Computed values

Task: estimate the r2SCAN result for V_O near the interface of m-HfO₂ (001) over amorphous SiO₂ (layer: amorphous SiO₂, distance from interface 2: 4.6 Å, bonded atoms: 2 Si) (remark: one site in one model; not converged with the cell's size; the same calculation in HSE06 missed its lab check).
Answer: (+2/0) charge transition level above the VBM of monoclinic HfO₂ 0.89 eV